First-principles data

With r²SCAN, we obtain for Mo at an interstitial site in silicon carbodiimide nitride (Si₂CN₄) (space group Aea2) (remark: the spin is unsure; a lower state may be missing) a Mo site-projected magnetic moment inside the PAW augmentation sphere, defect charge -3 of 0.82 Bohr magnetons and a Mo site-projected magnetic moment inside the PAW augmentation sphere, defect charge -4 of 1.55 Bohr magnetons.